Simulation summary

compound  symmetry  case  functional  remark  result
AlRh  Pm-3m  vacancy-assisted Ge migration, on the Al sublattice, in a pair with one Al vacancy  PBEsol on r2SCAN geometries  the same calculation in r2SCAN missed its lab check; an upper bound  activation energy of diffusion at a fixed vacancy concentration 1.86 eV
rutile SnO2  P42/mnm  Tc on Sn's site, charge +1, spin 1, about C2h symmetry, nucleus: O with 1 Tc at 1.95 Å and 2 Sn at 2.14 Å, 1.95 Å from the atom with the most spin, mean of 2 alike  HSE06  -  net p spin on the atom (in its PAW sphere) -0.016 electrons
amorphous Ga-Zn mixed oxide with a molar Ga-to-Zn ratio of 2:1  -  O atom (bonded to 3 Ga at 1.82 to 1.92 Å), defect-free quenched configuration #3  HSE06 on r2SCAN geometries  such values missed their lab check; a learned potential made the glass  quadrupole coupling C_Q of ¹⁷O 5.81 MHz
amorphous In-Ga oxide (In:Ga = 3:1)  -  O atom (bonded to 3 In and 1 Ga; 3.41 Å from the defect) at interstitial H (charge +1; as a hydroxyl; nearest metals Ga at 2.5 Å, In at 2.5 Å, In at 2.6 Å, In at 2.6 Å and In at 3.1 Å)  r²SCAN  not checked against measurements; a learned potential made the glass; without the cell's charged background, about 0.2 eV higher per unit of positive charge; with the core hole its sign may differ  initial-state O 1s binding-energy shift (relative to its element's mean in the defect-free film) 0.22 eV; initial-state O 1s binding-energy shift (relative to the same atom without the defect) 0.11 eV
AlSb  F-43m  interstitial O, neutral  PBEsol  from a small supercell, whose images affect the defect strongly  distance from O to Al (the nearest Al) 1.71 Å; distance from O to Sb (the nearest Sb) 1.96 Å; distance from O to Sb (the 2nd nearest Sb) 3.16 Å; distance from O to Al (the 2nd to 3rd nearest Al) 3.35 Å
α-cristobalite SiO2(101) with a single-silanol density of 4.9 nm⁻²  -  band of the O-H stretch of OH bonded to Hf and Si (one mode per cell) at the reacting site after the step Hf-O-H* + SiH(NMe2)3 → Hf-O-SiH(NMe2)2* + HNMe2 (earlier: HfCl4 binds at O-H and loses Cl as HCl, then H2O replaces the grafted group's Cl with OH, releasing HCl (three times)), slab model with a cell area of 1.6 nm²  PBEsol  such values missed their lab check in r2SCAN+rVV10; the product may have lower forms  harmonic wavenumber 3556 cm-1
non-crystalline Al2SiO5  -  one Ne atom, at one cell's bottleneck, in a ring of 3 Al, 3 Si and 6 O atoms, centred 1.65 Å from the nearest atom of the undisturbed glass, closest contact Ne to O 2.29 Å, at the transition state  r2SCAN+rVV10  a learned potential made the glass; bonds of the glass change  Bader charge of Ne -0.04 e; largest displacement of an atom of the glass 0.82 Å; strain energy of the glass 0.41 eV; strain energy that stays once the gas is removed 0.17 eV
bilayer of α-In2Se3-type Ga2Te3 (fourfold side down) in AbBcA BaAcB stacking  -  stacking sequence read from the bottom up, capital letters denote anions  rev-vdW-DF2 with spin-orbit coupling  not checked against measurements; rough, as the gap is nearly or fully closed; a layer's own planes slip at some shifts, so it may keep its form only by symmetry  valence band maximum relative to the vacuum above (at Γ) -5.158 eV; share of the valence band maximum on layer 1 from the bottom 1 %; share of the valence band maximum on layer 2 from the bottom 99 %; conduction band minimum relative to the vacuum above (at M) -5.271 eV; share of the conduction band minimum on layer 1 from the bottom 61 %; share of the conduction band minimum on layer 2 from the bottom 39 %
SnF4(001)  -  reaction Sn(HCOO)2* + F* + HCOOH(g) → Sn(HCOO)3* + HF(g) at a top Sn atom (originally bonded to 6 F), in-plane supercell area: 1.65 nm2  rev-vdW-DF2//r2SCAN+rVV10  not checked against measurements  reaction energy of the ligand's uptake 0.14 eV
cubic AlAs  -  Ag interstitial, minimum-energy geometry along the jump path  r²SCAN  a rival form or path lies close; not checked against measurements  relaxation volume (charge +1, Fermi level at the valence band top) 13.8 Å³; relaxation volume (charge +1, Fermi level at the conduction band bottom) 10.7 Å³
adsorbed 6-atom Nb cluster on hydroxylated monoclinic-phase HfO2(-111) carrying 2.3 terminal and 2.3 bridging OH per nm²  -  most stable of the structures adsorbed flat  r2SCAN+rVV10  the flat form isn't level  shortest Nb-Nb distance within the cluster 2.28 Å; shortest distance to a surface O atom 2.09 Å; net Bader charge on the cluster 1.52 e; net Hirshfeld spin moment on the cluster 1.4 μB; adhesion energy against the free cluster frozen in this shape (positive if bound) 9.29 eV
gaseous Ga(SiCl3)Cl2  -  name: dichloro(trichlorosilyl)gallium  binary-encounter-Bethe (BEB) theory on Hartree-Fock orbitals with an ωB97M-V threshold  this method missed its lab check  peak total electron-impact ionization cross section 19.5 Å²